{"compound": "Ba4AsBr5", "space_group": "Immm", "system": "(100) surface, 4.9 Å film", "method": "DFT-PBEsol", "IP [eV]": 3.78}
{"compound": "platinum nickel germanide (PtNiGe)", "space_group": "P4/nmm, no. 129", "method": "MGGAC", "DOS within ~0.4 eV of EF [states/eV per atom]": 0.199}
{"compound": "rubidium sodium rhodium bromide (Rb2NaRhBr6)", "space_group": "P-3m1, no. 164", "system": "(10-10) face, d_slab = 12.7 Å", "method": "hybrid DFT (HSE06)", "surface energy σ [J/m²]": 0.08}
{"compound": "diiron silicide", "space_group": "P4/mmm, no. 123", "system": "point defect Os_Fe (next to 12 Fe and 2 Si), 1 in every 16 substituted", "method": "DFT (r2SCAN)", "remark": "doubtful: it relaxed to a cell whose proportions differ from the given one's by over 8%", "DOS within ~0.4 eV of EF [states/eV per atom]": 0.608, "spin polarization near the Fermi level [%]": -12.16, "net spin magnetization integrated over the cell [μ_B]": 20.86, "maximum spin magnetic moment on a single atom [μ_B]": 2.869}
{"compound": "beta-zirconium monosilicide", "space_group": "Cmcm, no. 63", "system": "point defect Pb_Si, 1 in every 12 substituted", "method": "DFT (r2SCAN)", "unit cell dimension a [Å]": 3.805, "b [Å]": 10.05, "c [Å]": 3.803, "average distance from the dopant site to its 9 nearest neighbors [Å]": 2.861, "lattice volume change on a per-atom basis [%]": 3.201}
{"compound": "YZnSn2", "space_group": "P4/nmm", "system": "(100) surface, 8.6 Å film", "method": "hybrid DFT (HSE06)", "calculated band gap [eV]": 0.00}
{"compound": "HgCu2GeSe2Te2(110) slab", "space_group": "Fmm2, no. 42", "system": "d_slab = 11.9 Å", "method": "hybrid DFT (HSE06)", "IP [eV]": 4.98}
{"compound": "barium gallium oxide (BaGa4O7)", "space_group": "C2/c, no. 15", "system": "neutral point defect V_O (site 4 of 4), 24-atom cell, chemical potentials of the pure elements", "method": "DFT-PBEsol", "formation energy E_f [eV]": 4.53}
{"compound": "Y3ScIn4 intermetallic", "system": "slab model of the (110) surface, t ≈ 10 Å, outermost In atoms replaced with Al", "method": "DFT (LDA)", "DOS within ~0.2 eV of EF [states/eV per atom]": 0.750}
{"compound": "MoNbS2Se2", "space_group": "P-6m2, no. 187", "method": "r2SCAN+D3(BJ)", "unit cell dimension a [Å]": 3.319, "c [Å]": 12.52}
{"compound": "Ta2Rh2In intermetallic", "space_group": "I4/mmm, no. 139", "system": "(001) face, d_slab = 8.4 Å", "method": "HISS", "work function [eV]": 4.83}
{"compound": "Pt2Au", "space_group": "I4/mmm", "system": "(110) surface, 7.9 Å film", "method": "HSEsol", "work function [eV]": 5.70}